DFT results

At the PET-OMAD-S (machine-learned potential) level, Sc3Na2RbTe6 [Cm, monoclinic] shows a modulus of rigidity (Hill average) of 16.48 GPa, an isotropic Young's modulus in the Voigt–Reuss–Hill (VRH) scheme of 42.22 GPa, a Voigt-Reuss-Hill Poisson ratio ν_VRH of 0.281, a longitudinal wave speed c_L in a polycrystal of 3.381 km s⁻¹, a transverse elastic wave velocity in the polycrystal of 1.866 km s⁻¹ and a Debye temperature (elastic) of 198.9 K.
According to PET-MAD-S 1.6 (machine-learned potential), PbZn3S3Te [P3m1] (on the lattice of HgZn3S3Te) has a lowest optical-branch frequency at the BZ center (negative for an imaginary mode) of -36.04 cm-1.